Task: estimate the r²SCAN+rVV10 result for the bcc W(110) / one sheet of h-BN / bcc W(110) junction (listed bottom to top, matched 7:9:7 in surface cells, largest strain 1.6%, twist angles 6° then 6° between close-packed rows of neighbouring layers, using the sheet's zigzag rows) (remark: an idealized interface; a layer is distorted or partly rebuilt).
Answer: interlayer spacing (between the lower W and the h-BN) 2.64 Å, shortest W-B distance (between the lower W and the h-BN) 2.48 Å and shortest W-N distance (between the lower W and the h-BN) 2.18 Å

Task: estimate the r2SCAN meta-GGA result for the Ir2Si-terminated MnP-type IrSi(101) / 4 atomic planes of hcp Ru(0001) / Ir2Si-terminated MnP-type IrSi(101) junction (bottom layer first, surface-cell ratio 3:12:3, strain ≤ 2.8%, close-packed directions parallel, both leads aligned) (remark: an idealized interface; a lower structure may exist).
Answer: interlayer spacing (between the lower IrSi and the Ru) 2.21 Å, closest Si–Ru contact between the ruthenium layer and the IrSi below it 2.35 angstrom and closest Ir–Ru contact between the ruthenium layer and the IrSi below it 2.54 angstrom

Task: estimate the r2SCAN meta-GGA result for the bcc Mo(110) / D019 Al3Y(0001) junction (listed from the bottom up, matched at 20:4 surface cells, strained by up to 2.4%, each crystal's close-packed rows turned from the last one's by 24°) (remark: an idealized interface).
Answer: interplanar distance across the Mo/Al<sub>3</sub>Y interface (Mo lower, Al<sub>3</sub>Y upper) 2.33 angstrom, shortest interfacial Mo–Al bond length, lower Mo to upper Al<sub>3</sub>Y 2.52 angstrom and shortest interfacial Mo–Y bond length, lower Mo to upper Al<sub>3</sub>Y 2.80 angstrom

Q: What does r2SCAN meta-GGA give for the Ta-terminated rock-salt TaN(111) / CsCl-type NiAl(110) junction (lower crystal first, 11:8 ratio of surface cells, max. strain 1.8%, 8° between close-packed directions of adjacent crystals) (remark: an idealized interface)?
A: The interlayer spacing (between the lower TaN and the upper NiAl) is 2.28 Å, the shortest N–Al distance across the lower TaN/upper NiAl interface is 3.58 angstrom, the shortest N–Ni distance across the lower TaN/upper NiAl interface is 3.40 angstrom, the shortest Ta–Al distance across the lower TaN/upper NiAl interface is 2.63 angstrom and the shortest Ta–Ni distance across the lower TaN/upper NiAl interface is 2.47 angstrom.

Task: estimate the r²SCAN+rVV10 result for the fcc Ir(111) / one sheet of h-BN / fcc Ir(111) junction (listed from the bottom up, matched at 13:16:13 surface cells, strained by up to 1.2%, each crystal's close-packed rows turned from the last one's by 14° then 14°, the two leads twinned, taking the sheet's zigzag rows) (remark: an idealized interface).
Answer: interlayer spacing (between the lower Ir and the h-BN) 3.24 Å, shortest Ir-B distance (between the lower Ir and the h-BN) 3.33 Å and shortest Ir-N distance (between the lower Ir and the h-BN) 2.87 Å

Task: estimate the r2SCAN meta-GGA result for the bcc W(110) / 7 atomic planes of N-terminated rock-salt TaN(111) / bcc W(110) junction (listed from the bottom up, matched at 6:5:6 surface cells, strained by up to 1.3%, each crystal's close-packed rows turned from the last one's by 19° then 19°) (remark: an idealized interface; a lower structure may exist).
Answer: interplanar separation across the lower W/TaN interface 1.68 angstrom, shortest W-N contact at the bottom TaN-on-W interface 2.02 angstrom and shortest W-Ta contact at the bottom TaN-on-W interface 2.80 angstrom

Task: estimate the r2SCAN meta-GGA result for the fcc Cu(111) / Al3-terminated C15 Al2La(111) junction (listed from the bottom up, matched at 16:3 surface cells, strained by up to 0.8%, each crystal's close-packed rows turned from the last one's by 30°) (remark: an idealized interface; a lower structure may exist).
Answer: interplanar distance across the Cu/Al<sub>2</sub>La interface (Cu lower, Al<sub>2</sub>La upper) 2.04 angstrom, shortest interfacial Cu–Al bond length, lower Cu to upper Al<sub>2</sub>La 2.35 angstrom and shortest interfacial Cu–La bond length, lower Cu to upper Al<sub>2</sub>La 3.39 angstrom

Q: What does r2SCAN meta-GGA give for the fcc Rh(111) / L10 TiAl(101) junction (lower crystal first, 13:6 ratio of surface cells, max. strain 1%, 16° between close-packed directions of adjacent crystals) (remark: an idealized interface)?
A: The interplanar distance across the Rh/TiAl interface (Rh lower, TiAl upper) is 2.11 angstrom, the shortest interfacial Rh–Al bond length, lower Rh to upper TiAl is 2.36 angstrom and the shortest interfacial Rh–Ti bond length, lower Rh to upper TiAl is 2.29 angstrom.

Task: estimate the r2SCAN meta-GGA result for the CsCl-type RuAl(110) / 4 atomic planes of hcp Ru(0001) / CsCl-type RuAl(110) junction (bottom-up layer order, 5:10:5 surface-cell ratio, up to 3.2% applied strain, close-packed rows parallel) (remark: an idealized interface).
Answer: interlayer spacing (between the lower RuAl and the Ru) 2.23 Å, closest Al–Ru contact between the ruthenium layer and the RuAl below it 2.63 angstrom and shortest Ru-Ru distance (between the lower RuAl and the Ru) 2.55 Å

Q: What does r2SCAN meta-GGA give for the hcp Ru(0001) / D022 Al3Ti(112) junction (listed from the bottom up, matched at 13:3 surface cells, strained by up to 2%, each crystal's close-packed rows turned from the last one's by 21°) (remark: an idealized interface)?
A: The interplanar distance across the Ru/Al<sub>3</sub>Ti interface (Ru lower, Al<sub>3</sub>Ti upper) is 2.19 angstrom, the shortest interfacial Ru–Al bond length, lower Ru to upper Al<sub>3</sub>Ti is 2.44 angstrom and the shortest interfacial Ru–Ti bond length, lower Ru to upper Al<sub>3</sub>Ti is 2.34 angstrom.

Task: estimate the r2SCAN meta-GGA result for the fcc Cu(111)/FeB-type HfSi(010) interface (lower crystal first, 12:2 ratio of surface cells, max. strain 2.3%, 1° between close-packed directions of adjacent crystals) (remark: an idealized interface).
Answer: interplanar distance across the Cu/HfSi interface (Cu lower, HfSi upper) 2.07 angstrom, shortest interfacial Cu–Si bond length, lower Cu to upper HfSi 2.28 angstrom and shortest interfacial Cu–Hf bond length, lower Cu to upper HfSi 2.60 angstrom

Q: What does r2SCAN meta-GGA give for the CsCl-type NiAl(110) / L12 Al3Sc(111) junction (lower crystal first, 10:4 ratio of surface cells, max. strain 0.6%, 6° between close-packed directions of adjacent crystals) (remark: an idealized interface)?
A: The interlayer spacing (between the lower NiAl and the upper Al3Sc) is 2.27 Å, the shortest Al-Al distance (between the lower NiAl and the upper Al3Sc) is 2.60 Å, the shortest Al–Sc distance across the lower NiAl/upper Al<sub>3</sub>Sc interface is 2.89 angstrom, the shortest Ni–Al distance across the lower NiAl/upper Al<sub>3</sub>Sc interface is 2.35 angstrom and the shortest Ni–Sc distance across the lower NiAl/upper Al<sub>3</sub>Sc interface is 2.56 angstrom.